Simulation summary

compound & system & theory & remark & transition-state energy above the adsorbed reactants [eV] & TS energy relative to isolated reactants [eV] & backward activation energy from the adsorbed product complex [eV] & overall kinetic barrier (largest E$_{later}$ − E$_{earlier}$ over all pairs of states, counting desorption) [eV] \\
\hline
(101)-oriented alpha-cristobalite SiO$_2$ with a silanol number of 4.9 OH/nm2 (all single silanols) & reaction O-AlMeCl* + H → O-AlMe* + HCl (ligand's removal by a hydrogen atom; following O-H* + AlMe2Cl → O-AlMeCl* + CH4; the grafted Al is bonded to one O and one OH of the surface), A$_{cell}$ = 1.63 nm² & rev-vdW-DF2//r²SCAN+rVV10 & not checked against measurements & 0.82 & 0.73 & 0.23 & 0.87 \\